Computed values

C2 Ge4 Si5 Sn1 (space group Cm) was studied in DFT (PBE), where its volume equals 18.7 Å³ per atom.

Within SevenNet-0 (machine-learned potential), Al1 O6 V3 (space group R3) (+1.2% axial strain in the [0001] direction) is found to have a volume of 10.3 Å³ per atom.